DFT results

When magnesium rhodium boride (Mg₂Rh₁₂B₇) in P-6 is calculated with r2SCAN meta-GGA, the avg. Bader vol. (Mg) is 5.6 Å3, the avg. Bader vol. (Rh) is 15.4 Å3 and the avg. Bader vol. (B) is 7.4 Å3.

We ran r²SCAN+rVV10 on C14H21NO2S in P1 and found that its avg. Bader vol. (C) is 9.6 Å3, its avg. Bader vol. (H) is 6.7 Å3, its avg. Bader vol. (O) is 18.3 Å3, its avg. Bader vol. (N) is 13.5 Å3 and its avg. Bader vol. (S) is 5.5 Å3.

We ran r²SCAN+rVV10 on Ba₉S₂Br₁₄ in P-3 and found that its avg. Bader vol. (Ba) is 28.3 Å3, its avg. Bader vol. (S) is 38.5 Å3 and its avg. Bader vol. (Br) is 42.3 Å3.

When cesium potassium scandium fluoride (Cs₃K₂ScF₉) in P-3m1 is calculated with r2SCAN meta-GGA, the avg. Bader vol. (Cs) is 36.8 Å3, the avg. Bader vol. (K) is 17.6 Å3, the avg. Bader vol. (Sc) is 8.0 Å3 and the avg. Bader vol. (F) is 17.4 Å3.

We ran r²SCAN+rVV10 on strontium lanthanum iodide (SrLaI₅) in P2₁/m and found that its avg. Bader vol. (Sr) is 20.8 Å3, its avg. Bader vol. (La) is 23.0 Å3 and its avg. Bader vol. (I) is 49.4 Å3.

When Ni6Al2B in Fm-3m is calculated with r2SCAN meta-GGA, the avg. Bader vol. (Ni) is 12.8 Å3, the avg. Bader vol. (Al) is 6.1 Å3 and the avg. Bader vol. (B) is 6.4 Å3.

When SrRh₂Ga₃ intermetallic in P6/mmm is calculated with r2SCAN meta-GGA, the avg. Bader vol. (Sr) is 18.5 Å3, the avg. Bader vol. (Rh) is 20.2 Å3 and the avg. Bader vol. (Ga) is 16.8 Å3.

We ran r2SCAN meta-GGA on Ti₃Fe₂Cu intermetallic in P4/mmm and found that its avg. Bader vol. (Ti) is 10.3 Å3, its avg. Bader vol. (Fe) is 16.9 Å3 and its avg. Bader vol. (Cu) is 17.2 Å3.